[hybrid DFT (HSE06)] hexagonal TiCu2 (10-10) surface (#191), 7.3 Å film (remark: doubtful: it includes the strain energy of another functional's geometry): surface energy per unit area = 2.07 J/m2
[HISS] tetragonal ordered PdIn0.5Al0.5 (110) surface (#123), 4.3 Å film (remark: doubtful: it includes the strain energy of another functional's geometry): surface energy per unit area = 1.24 J/m2
[hybrid DFT (HSE06)] cubic Ti3Ga (111) surface (#221), 13.7 Å film (remark: doubtful: it includes the strain energy of another functional's geometry): surface energy per unit area = 2.05 J/m2
[r2SCAN+rVV10] tetragonal RhNi4Cu4 (110) surface (#139), 10.7 Å film: surface energy per unit area = 2.31 J/m2
[HISS] monoclinic CoPt2Ni3 (010) surface (#8), 6.6 Å film (remark: doubtful: it includes the strain energy of another functional's geometry): surface energy per unit area = 1.90 J/m2
[MACE-MPA-0 (machine-learned potential)] tetragonal ZrInSn2 (110) surface (#123), 5.5 Å film: surface energy per unit area = 0.66 J/m2
[vdW-DF2] tetragonal Cs2CuAuI6 (100) surface (#139), 16.1 Å film (remark: doubtful: it includes the strain energy of another functional's geometry): surface energy per unit area = 0.15 J/m2
[DFT (LDA)] tetragonal HfVAu4 (101) surface (#123), 12.8 Å film (remark: doubtful: it includes the strain energy of another functional's geometry): surface energy per unit area = 2.43 J/m2